{"compound": "interstitial C at the asymmetric 53° grain boundary (12 -10 -2 3)/(-4 -6 10 13) in hcp Ru", "system": "site ranked 64 of 123 from the most stable by a learned potential, 0.77 solute atoms per nm²", "method": "PBEsol", "remark": "not checked against measurements", "segregation energy relative to the most stable bulk Ru site (negative = bound) [eV]": -0.35}